Simulation summary

Compound, Case, Theory, Remark, Result
"SiO₂(101) (α-cristobalite, 4.9 single silanols/nm²)", "band of the bend of OH bonded to Si (mixed with the Si-O stretch of OH bonded to Si; motion of the slab's own bonds; the 2nd highest in wavenumber of 3 such; one mode per cell) at the reacting site after the step Ta-O-H* + HfCl4 → Ta-O-HfCl3* + HCl (earlier: TaCl5 binds at O-H and loses Cl as HCl, then H2O replaces the grafted group's Cl with OH, releasing HCl (four times)), 1.6 nm² cell", rev-vdW-DF2, not checked against measurements; the product may have lower forms, IR intensity per cell from the dynamic dipole normal to the surface 1.0 km/mol
"hydroxylated monoclinic HfO2(-111), with 2.3 terminal OH and 2.3 bridging OH per nm²", "band of the rock of CH2 bonded to C and Si (mixed with the rock of CH2 bonded to two C; the lower in wavenumber of 2 such; one mode per cell) at the reacting site after the step O-H* + Si(nPr)Cl3 → O-Si(nPr)Cl2* + HCl, 1.3 nm² cell", DFT-PBEsol, not checked against measurements; the product may have lower forms, IR intensity per cell from the dynamic dipole normal to the surface 8.8 km/mol
amorphous InGaZnO₄ with 6.9 OH/nm², "band of the bend of OH bonded to Ga and In (the 3rd highest in wavenumber of 3 such; 2 modes per cell) at the reacting site before the step O-H* + AlMe3 → O-AlMe2* + CH4, 1.2 nm² cell", DFT-PBEsol, "not checked against measurements; one small patch, and a learned potential made the glass; rough, from few k-points", IR intensity per cell summed over both in-plane directions 250 km/mol
β-Si₃N₄(0001) covered with NH₂ (6.0 nm⁻²) and NH (6.0 nm⁻²), "band of the C-H stretch of CH3 bonded to N (mixed with the symmetric C-H stretch of CH3 bonded to N; the lower in wavenumber of 2 such; one mode per cell) at the reacting site before the step N-Hf(NH2)(NMe2)2* + NH3 → N-Hf(NH2)2(NMe2)* + HNMe2 (earlier: Hf(NMe2)4 binds at N-H and loses NMe2 as HNMe2, then NH3 replaces the grafted group's NMe2 with NH2, releasing HNMe2), 1.5 nm² cell", r²SCAN+rVV10, not checked against measurements, IR intensity per cell from the dynamic dipole normal to the surface 34 km/mol
"Ge(100)-(2×1), with one OH and one H on each dimer, and every OH on the same side of the row", "band of the bend of OH bonded to Ge and Hf (the lower in wavenumber of 2 such; one mode per cell) at the reacting site after the step O-H* + HfCl4 → O-HfCl3* + HCl, 1.3 nm² cell", DFT-PBEsol, not checked against measurements; the product may have lower forms, IR intensity per cell from the dynamic dipole normal to the surface 1.2 km/mol
bare silicon (001) surface with a 2×1 reconstruction, "band of the bend of GeH bonded to three Si (2 modes per cell) at the reacting site after the step H2O(g) → OH* + H* (at the two atoms of one dimer (bare Si and bare Ge)), 2.4 nm² cell", rev-vdW-DF2, not checked against measurements; the product may have lower forms, IR intensity per cell from the dynamic dipole normal to the surface 0.6 km/mol
clean (0001) surface of ruthenium, "band of the antisymmetric C-H stretch of CH3 bonded to three Ru (one mode per cell) at the reacting site after the step AlMe2(OiPr) → AlMe(OiPr)* + Me*, 1.0 nm² cell", DFT-PBEsol, not checked against measurements; the product may have lower forms, IR intensity per cell from the dynamic dipole normal to the surface 0.0 km/mol
clean (110) surface of molybdenum, "band of the skeletal bend at C bonded to three C and Ru (mixed with the rock of CH3 bonded to C; the highest in wavenumber of 3 such; one mode per cell) at the reacting site after the step Ru(dmbd)(CO)3 → Ru(dmbd)(CO)2* + CO* (dmbd = 2,3-dimethylbutadiene), 1.1 nm² cell", rev-vdW-DF2, not checked against measurements; the product may have lower forms, IR intensity per cell from the dynamic dipole normal to the surface 0.0 km/mol